## O interstitial near where Al2O3 meets the (0001) face of GaN, 2.2 Å into the GaN from interface 1, the Ga face, (0001), of GaN against Al2O3, bonded to 4 Ga at charge +2, bonded to 3 Ga at charge -2
TASK results
remark: one site in one model; not converged with the cell's size; the same calculation in HSE06 missed its lab check
trap energy E_T − E_V for the 0/-2 transition, with respect to the GaN valence band: 2.07 eV